Simulation summary

a Ge₂Sb₂Te₅(0001) (P3̄m1)/ZrS₃(001) (P2₁/m) junction was studied in r2SCAN+rVV10, where its work of separation equals 0.31 J/m², its shortest distance across equals 3.74 Å and its interface dipole equals -0.31 eV.
YF₃(111) covered by Mo(110) was studied in r2SCAN+rVV10 with HSE06 band edges, where its electron barrier equals 3.67 eV.